DFT results

LiTlPbO4 in Imma; AMSET without the carriers' screening of phonons (r2SCAN's bands fitted to HSE06's, with spin-orbit coupling); fraction of electron scattering due to polar phonons in the pure crystal at 600 K 100 %; AMSET n-type conductivity at 600 K for n = 10¹⁹ cm⁻³ 33 S/cm; electron mobility at n = 10¹⁹ cm⁻³ and 600 K (AMSET) 21 cm²/Vs